compound  space group  case  theory  remark  surface energy σ [J/m²]
(0 1 0) orthorhombic platinum digermanide surface  #58  thickness t = 6.2 Å  optB86b-vdW  doubtful: it includes the strain energy of another functional's geometry  1.32
BaSrTiSnO6  I-4  (100) surface, 11.3 Å film  PBEsol+U  doubtful: it includes the strain energy of another functional's geometry  1.27
FeCu3  P4/mmm  (110) surface, 3.6 Å film  LDA  doubtful: it includes the strain energy of another functional's geometry  2.52
(1 0 0) tetragonal HfO<sub>8</sub>Ti<sub>2</sub>Zr surface  #119  thickness t = 10.2 Å  PBEsol  doubtful: it includes the strain energy of another functional's geometry  0.79
(0 1 0) orthorhombic CN<sub>2</sub>Nb<sub>2</sub>Zr surface  #71  thickness t = 9.0 Å  r2SCAN+rVV10  doubtful: it includes the strain energy of another functional's geometry  1.77
(11-20) rhombohedral Al<sub>2</sub>GaIn<sub>2</sub>P<sub>5</sub> surface  #160  thickness t = 8.0 Å  PBE  doubtful: it includes the strain energy of another functional's geometry  0.68
(0 1 0) monoclinic Hg<sub>3</sub>Se<sub>2</sub>Te<sub>2</sub>Zn surface  #8  thickness t = 10.9 Å  WC  doubtful: it includes the strain energy of another functional's geometry  0.27
(1 0 0) FeB-type titanium monosilicide surface  -  thickness t = 12.9 Å  PBEsol  -  2.62